Simulation summary

With r2SCAN on HSE06 geometries, we obtain for Nb at an interstitial site in diamond cubic Si (charge +1, spin 1, about C3v symmetry, nucleus: Si with 4 Si at 2.34 to 2.46 Å and 1 Nb at 2.81 Å, 2.81 Å from the atom with the most spin, mean of 3 alike) (remark: sensitive to the k-mesh; the isotropic part lacks core polarization) a ²⁹Si Fermi contact term of -0.59 MHz and a ²⁹Si dipolar hyperfine coupling T (A∥ = a_iso + 2T) of -2.36 MHz.